First-principles data

a free-standing (001) film of 6 cation layers cut from monoclinic (P21/c) ZrO2, 2×1 cell, bare, doped with 1 La for Zr and 1 interstitial H per 54 Å² cell, dopants in the second cation layer by one-shot HSE06 on r2SCAN+rVV10 orbitals and geometries (remark: not checked against measurements) => solution energy with chemical potentials set by H2O, hexagonal La2O3 and monoclinic ZrO2 -0.593 eV per La
a free-standing (110) film of 6 cation layers cut from rutile (P42/mnm) TiO2, 2×1 cell, bare, doped with 1 La for Ti and 1 F for O per 38 Å² cell, dopants in the second cation layer by PBEsol on r2SCAN+rVV10 geometries (remark: not checked against measurements) => solution energy (taking up hexagonal La2O3 and HF and giving off rutile TiO2 and H2O) 0.528 eV per La, ΔE_vac(doped) − ΔE_vac(undoped) with ΔE_vac taken as dopant-side face minus far face 0.48 eV
freestanding (111)-oriented monoclinic HfO2 (P21/c) thin film with a thickness of 6 cation layers, bare slab, 2 La_Hf + 1 V_O per 49 Å² cell, La in the 2nd cation layer by r2SCAN on r2SCAN+rVV10 geometries (remark: not checked against measurements) => solution energy (hexagonal La2O3 consumed, monoclinic HfO2 formed) 0.196 eV per La, ΔE_vac(doped) − ΔE_vac(undoped) with ΔE_vac taken as dopant-side face minus far face -0.89 eV
a free-standing (110) film of 6 cation layers cut from rutile (P42/mnm) GeO2, 2×1 cell, bare, doped with 2 La for Ge and 1 O vacancy per 36 Å² cell, dopants in the second cation layer by r2SCAN on r2SCAN+rVV10 geometries (remark: not checked against measurements) => solution energy (taking up hexagonal La2O3 and giving off rutile GeO2) 0.496 eV per La, ΔE_vac(doped) − ΔE_vac(undoped) with ΔE_vac taken as dopant-side face minus far face -1.60 eV
free-standing α-Al2O3(01-12) slab (corundum, R-3c) with 8 cation layers, 1 substitutional La on Al sites per 97 Å² cell, first cation layer, no adsorbates, 2×2 in-plane supercell, hkl relative to a 4.8 Å × 4.8 Å × 13.0 Å cell by PBEsol on r2SCAN+rVV10 geometries (remark: not checked against measurements) => solution energy (taking up hexagonal La2O3 and giving off corundum) -0.494 eV per La, ΔE_vac(doped) − ΔE_vac(undoped) with ΔE_vac taken as dopant-side face minus far face -1.24 eV
isolated slab with 6 metal-atom layers built from bulk ferroelectric Pca21 Hf0.5Zr0.5O2 in the (111) orientation, c as polar axis, alternating Hf and Zr planes, 1×2 cell, positive face terminated by 2 OH⁻ and negative face by 2 H⁺, 2 La for Hf with 1 O vacancy per cell of 91 Å², dopants in the outermost cation layer on the negative side by r2SCAN+rVV10 (remark: not checked against measurements; includes a lasting rearrangement of the host) => solution energy (hexagonal La2O3 consumed, monoclinic HfO2 formed) -1.059 eV per La